crystal & symmetry & functional & result \\
\hline
tetragonal MoGaO4 & I4_1/a, No. 88 & r²SCAN & crystal density 6.540 g/cm^3; mean nearest-neighbor separation 1.896 Å; unit cell dimension a 4.858 Å; c lattice constant 9.883 Å; Ga–neighbour distance averaged over the 8 closest atoms 2.240 Å \\
monoclinic In4Ga2SbP5 & C2, No. 5 & r²SCAN & crystal density 4.808 g/cm^3; mean nearest-neighbor separation 2.499 Å; unit cell dimension a 8.264 Å; unit-cell edge length b 35.32 Å; c lattice constant 5.851 Å; ∠(a, c) of the conventional cell 134.9 deg \\
SnGeSiC7 & Cm & r²SCAN & crystal density 5.231 g/cm^3; mean nearest-neighbor separation 1.676 Å; unit cell dimension a 15.67 Å; unit-cell edge length b 2.970 Å; c lattice constant 4.295 Å; ∠(a, c) of the conventional cell 105.4 deg \\
orthorhombic RhPd3Au5 & Imm2, No. 44 & r²SCAN & crystal density 15.99 g/cm^3; mean nearest-neighbor separation 2.804 Å; unit cell dimension a 3.947 Å; unit-cell edge length b 8.633 Å; c lattice constant 8.577 Å; Pd–neighbour distance averaged over the 12 closest atoms 2.841 Å \\